Simulation summary

crystal  symmetry  system  theory  remark  result  observed
hexagonal InGaO₃  P6₃/mmc  +3% [0001] uniaxial strain  r2SCAN+rVV10  -  hole conductivity effective mass (directional harmonic mean) 1.758 m_e  -
Ga₄Al₂Sb₂PN₃  Pm  -  PBE  doubtful: it includes the strain energy of another functional's geometry  heat of formation -0.18 eV per atom  -
zinc-blende InP  F-43m  +0.5% biaxial strain in the (001) plane  HSE06  -  theoretical bandgap energy 0.98 eV  unstrained InP (zincblende, F-43m): band gap = 1.34 eV (300 K)
Bi₄P  I4/mmm  -  r2SCAN+D3(BJ)  -  electronic DOS in a window of about ±0.2 eV centered on the Fermi energy 0.559 states/eV per atom  -
alpha-zirconium nitride iodide  Pmmn  -  PBE+D3(BJ)  doubtful  total (electronic + ionic) dielectric constant 16.9  -
AgRhPtBi  F-43m  -  PBEsol  -  V/N 17.4 Å³ per atom  -
MgCdZn₂O₄  Amm2  -  PBEsol+D3(BJ)  doubtful: it includes the strain energy of another functional's geometry  heat of formation -1.59 eV per atom  -
tin(IV) sulfide (SnS₂)  -  2D sheet  rev-vdW-DF2  -  ionization potential 7.08 eV  -
WTe2  Pmn21  +2% uniaxial strain along [010]  r2SCAN+D3(BJ)  -  electronic DOS in a window of about ±0.4 eV centered on the Fermi energy 0.248 states/eV per atom; E_strain 5.120 meV per atom; uniaxial stress σ (positive in tension) 3.004 GPa  -
HfW₂TiO₈  Cmmm  +1% [001] uniaxial strain  PBE  -  V/N 11.7 Å³ per atom  -
hexagonal titanium diboride  -  -  rSCAN  -  electronic DOS in a window of about ±0.2 eV centered on the Fermi energy 0.126 states/eV per atom  -
LiCuNiO2  Pnma  -  r2SCAN  -  net magnetic moment μ 0.40 Bohr magnetons per atom  -